* hexagonal Y2CS (space group P63/mmc): HSE06 theoretical energy gap 0.68 eV